gamma2-CoZn13
functional: r2SCAN
interband ε2 (0.5 eV): 54
interband ε2 (0.75 eV): 39
interband ε2 (1 eV): 42
interband ε2 (1.25 eV): 44
interband ε2 (1.5 eV): 44
interband ε2 (2 eV): 45

BaAgAuZn2 (space group No. 44)
functional: r2SCAN
volume: 23.0 Å³ per atom